## Ni₁₂WRe₂ [I4/m]
GGA-PBEsol results
elastic tensor component C33: 372.9 GPa
elastic tensor component C44: 174.1 GPa
ω_max(Γ) of the simulation cell: 301.4 cm^-1
E_mix (ref. ReNi₄ and WNi₄, both I4/m): -2.421 meV per atom
Poisson's ratio (Hill): 0.304
polycrystalline longitudinal elastic wave velocity vl: 5.903 km/s

## PdPt₄CrP [P4/mmm], substitutional Ir impurity at the Pt site (Ir(Pt)), 1 out of 16
SevenNet-0 (machine-learned potential) results
substitution energy: 0.19 eV

## benitoite-type BaSi₄O₉, substitutional Pt impurity at the Si site (Pt(Si)) (6-fold site), 1 out of 8
r²SCAN results
lattice constant a: 6.595 Å
lattice constant c: 9.594 Å
average bond length at the dopant site (6 nearest neighbors): 1.990 Å
relative change in volume per atom: 4.975 %

## Nb₂FeS₆ [C2/m]
r²SCAN+rVV10 results
magnetic moment per atom: 0.27 μB per atom

## Cu₂YGd₃O₈ [Amm2]
GGA-PBEsol results
ρ: 7.810 g/cm^3
mean nearest-neighbour (NN) spacing: 2.104 Å
lattice constant a: 5.438 Å
b lattice parameter: 5.438 Å
lattice constant c: 11.73 Å
Gd–neighbour distance averaged over the 4 closest atoms: 2.255 Å

## BiGaCo₂Nb₂ [I4̄2d], neutral missing Nb atom (v(Nb)), periodic cell with 24 atoms
r²SCAN results
remark: doubtful
net spin magnetic moment per cell: 0.333 Bohr magnetons
maximum local spin moment: 0.926 Bohr magnetons

## Br2ICl [C2/m]
mTASK results
orientationally averaged effective hole mass (harmonic average): 1.411 m_e

## SnScTe [P4/nmm]
GGA-PBEsol results
density of states N(E) averaged over approximately EF ± 0.2 eV: 0.502 states/eV per atom
isotropic shear modulus μ (Hill approximation): 39.36 GPa
modulus of elasticity (Hill average): 98.97 GPa
elastic tensor component C11: 126.1 GPa
elastic tensor component C12: 60.35 GPa
elastic tensor component C13: 31.21 GPa

## Y2Zn6Ge3 [P-62m], (10-10) surface, 6.5 Å film
r²SCAN+rVV10 results
density of states N(E) averaged over approximately EF ± 0.2 eV: 0.407 states/eV per atom

## TaAs [I4₁md], substitutional W impurity at the As site (W(As)), 1 out of 18
GGA-PBEsol results
calculated ε(lowest unoccupied) − ε(highest occupied): 0.000 eV

## In₆TeS₃Se₂ [Cm], 2D sheet, 1 layer thick
r²SCAN+D3(BJ) results
effective mass of electrons: 0.23 m_e

## NiPt₄La [P3̄1m], neutral missing La atom (v(La)) (next to 18 Pt), periodic cell with 36 atoms
r²SCAN+SOC results
density of states N(E) averaged over approximately EF ± 0.4 eV: 0.756 states/eV per atom

## Cu₈Se [I4/mmm], (1 0 0) face, 15.6-Å-thick slab
r²SCAN results
surface energy σ: 1.05 J/m2

## Al₂CuRu₃ [P3̄m1]
HSE12s results
calculated energy gap: 0.00 eV

## Ba₂GeTe₂F₂ [P4̄m2], neutral Te on the Ge site (Te(Ge)), vs. pure elements, 28 atoms/cell
r²SCAN results
energy of formation: 0.38 eV

## Ga₃In₃As₂Sb₄ [P3m1], neutral As on the In site (As(In)) (site 3 of 3), vs. pure elements, 36 atoms/cell
GGA-PBEsol results
energy of formation: 1.48 eV